With G0W0@r2SCAN, we obtain for MgGeO$_3$ ilmenite a calculated direct–fundamental quasiparticle gap difference (G₀W₀, electron–hole interaction neglected) of 0.14 eV.